First-principles data

| Compound | Space group | Case | Functional | Result |
|---|---|---|---|---|
| lithium chloride | - | slab cut parallel to the (101̄0) plane, around 14 angstroms thick, outermost chlorine swapped out for iodine | PBEsol | ionization energy 5.7 eV |
| B33 NiZr | No. 63 | (001) surface, thickness t = 10.2 Å | r²SCAN | density of states within about 0.2 eV of the Fermi level 0.797 states/eV per atom |